boron at the (11-22)[1-100] symmetric tilt grain boundary in hcp ruthenium, energetically preferred interstitial position, 0.95 nm² of boundary area per solute atom / r2SCAN (remark: this method missed its lab check) / E<sub>seg</sub> relative to an interstitial site in bulk Ru (negative if bound): -1.52 eV
carbon at the coincidence-lattice interface between Ru(0001) and the N-terminated (000-1) face of wurtzite-structure AlN, most stable interstitial site, one solute atom per 0.76 nm², matched at 4:3 surface cells, rotated by 30°, AlN strained by 0.5% and 0.5% / r2SCAN (remark: not checked against measurements; an idealized interface, with no sites tried inside the AlN) / E<sub>seg</sub> relative to an interstitial site in bulk Ru (negative if bound): -0.72 eV
O at the coincidence interface of Ru(0001) with O-terminated α-quartz SiO2(0001), one solute per 0.82 nm² of interface, lattice-matched at 13:4 surface cells with a 13.9° twist, mismatch strain of -0.9% and -0.9% taken up by SiO<sub>2</sub> / PBEsol (remark: not checked against measurements; an idealized interface, with no sites tried inside the SiO2) / segregation energy at the most stable site, relative to an interstitial site in bulk Ru (negative = favorable segregation): -3.61 eV
O at the coincidence interface of Ru(0001) with N-terminated TiN(111), substituting on the most compressed Ru site, one solute atom per 1.01 nm², matched at 16:13 surface cells, rotated by 13.9°, TiN strained by 0.3% and 0.3% / r2SCAN (remark: not checked against measurements; an idealized interface, with no sites tried inside the TiN) / E<sub>seg</sub> relative to an interstitial site in bulk Ru (negative if bound): -1.63 eV
B at the coincidence interface of Ru(0001) with Al-terminated α-Al2O3(0001), one solute per 0.76 nm² of interface, lattice-matched at 3:1 surface cells with a 30° twist, mismatch strain of -1.6% and -1.6% taken up by Al<sub>2</sub>O<sub>3</sub> / RPBE (remark: not checked against measurements; an idealized interface, with no sites tried inside the Al2O3; the cell's two interfaces act on each other across the thin layer; a lower structure may exist) / segregation energy at the most stable site, relative to an interstitial site in bulk Ru (negative = favorable segregation): -0.32 eV
N at the coincidence interface of Ru(0001) with bcc Ta(110), one solute atom per 0.76 nm², matched at 6:5 surface cells, rotated by 19.5°, Ta strained by 0.2% and -1.8% / PBEsol (remark: not checked against measurements; an idealized interface, with no sites tried inside the Ta) / segregation energy at the most stable site, relative to an interstitial site in bulk Ru (negative = favorable segregation): -3.61 eV
C segregated to the coincidence interface between Ru(0001) and N-terminated TaN(0001) in the WC structure, on the most strongly compressed Ru site, 1.01 nm²/solute, 16:13 matched surface cells, rotated 13.9°, TaN strained by 2.2%/2.2% / r2SCAN (remark: not checked against measurements; an idealized interface, with no sites tried inside the TaN) / E<sub>seg</sub> relative to an interstitial site in bulk Ru (negative if bound): 0.26 eV
B at the coincidence interface of Ru(0001) with β-Si<sub>3</sub>N<sub>4</sub>(0001), one solute per 1.58 nm² of interface, lattice-matched at 25:3 surface cells with a 30° twist, mismatch strain of 2.6% and 2.6% taken up by Si<sub>3</sub>N<sub>4</sub> / PBEsol (remark: not checked against measurements; an idealized interface, with no sites tried inside the Si3N4) / segregation energy at the most stable site, relative to an interstitial site in bulk Ru (negative = favorable segregation): -1.79 eV